With OFR2, we obtain for tetragonal IrWO₄ [#109] (remark: doubtful: it includes the strain energy of another functional's geometry) an energy of mixing ΔE_mix (reference states: IrO₂ and WO₂, both in space group P42/mnm) of 14.16 meV atom⁻¹.